Computed values

PBEsol gives monoclinic Mo2Zr2C3 [C2/m, No. 12] a calculated electronic band gap of 0.0 eV.
r²SCAN predicts that orthorhombic CuNi4Tb [Cmmm, No. 65] (remark: 4f levels left out) has a calculated electronic band gap of 0.0 eV.